DFT results

tetragonal Ag1 P2 Y1 (space group P4/nmm) by DFT (r2SCAN) -> zz component of the Y electric-field-gradient tensor in its principal axis system 3.46 ×10²¹ V/m², electric field gradient asymmetry η at the yttrium nucleus 0.00, zz component of the Ag electric-field-gradient tensor in its principal axis system 0.80 ×10²¹ V/m², electric field gradient asymmetry η at the silver nucleus 0.00
cubic P2 Se1 Sr4 (space group Fd-3m) by r2SCAN+rVV10 -> zz component of the Se electric-field-gradient tensor in its principal axis system 0.00 ×10²¹ V/m²
orthorhombic lanthanum dicyanamide (space group Cmcm) by DFT (r2SCAN) -> zz component of the La electric-field-gradient tensor in its principal axis system -10.8 ×10²¹ V/m², electric field gradient asymmetry η at the lanthanum nucleus 0.28, absolute value of the nuclear quadrupole coupling constant of lanthanum 53.8 MHz, highest La NQR frequency 11.4 MHz
CaPdZn11 (space group C2/m) by DFT (r2SCAN) -> zz component of the Ca electric-field-gradient tensor in its principal axis system -1.00 ×10²¹ V/m², electric field gradient asymmetry η at the calcium nucleus 0.13, absolute value of the nuclear quadrupole coupling constant of calcium 0.988 MHz, highest Ca NQR frequency 0.211 MHz, zz component of the Pd electric-field-gradient tensor in its principal axis system 0.84 ×10²¹ V/m², electric field gradient asymmetry η at the palladium nucleus 0.99
trigonal Cs1 K1 O3 Te1 (space group P-3m1) by DFT (r2SCAN) -> zz component of the O electric-field-gradient tensor in its principal axis system 10.4 ×10²¹ V/m², electric field gradient asymmetry η at the oxygen nucleus 0.10, absolute value of the nuclear quadrupole coupling constant of oxygen 6.46 MHz, highest O NQR frequency 1.93 MHz
trigonal ordered Sr0.5Ca0.5GaAl (space group P-3m1) by DFT (r2SCAN) -> zz component of the Sr electric-field-gradient tensor in its principal axis system -0.62 ×10²¹ V/m², electric field gradient asymmetry η at the strontium nucleus 0.00, absolute value of the nuclear quadrupole coupling constant of strontium 4.54 MHz, highest Sr NQR frequency 0.757 MHz, zz component of the Ca electric-field-gradient tensor in its principal axis system 0.00 ×10²¹ V/m², zz component of the Ga electric-field-gradient tensor in its principal axis system 6.59 ×10²¹ V/m²
Sr2Ag3InSb4 (space group P-4m2) by r2SCAN+rVV10 -> zz component of the Sr electric-field-gradient tensor in its principal axis system 0.77 ×10²¹ V/m², electric field gradient asymmetry η at the strontium nucleus 0.15, absolute value of the nuclear quadrupole coupling constant of strontium 5.71 MHz, highest Sr NQR frequency 0.950 MHz, zz component of the In electric-field-gradient tensor in its principal axis system -7.24 ×10²¹ V/m², electric field gradient asymmetry η at the indium nucleus 0.00
cubic Al4 Nb1 Sc1 (space group F-43m) by DFT (r2SCAN) -> zz component of the Sc electric-field-gradient tensor in its principal axis system 0.00 ×10²¹ V/m², zz component of the Nb electric-field-gradient tensor in its principal axis system 0.00 ×10²¹ V/m², zz component of the Al electric-field-gradient tensor in its principal axis system 0.38 ×10²¹ V/m², electric field gradient asymmetry η at the aluminum nucleus 0.00, absolute value of the nuclear quadrupole coupling constant of aluminum 1.35 MHz, highest Al NQR frequency 0.405 MHz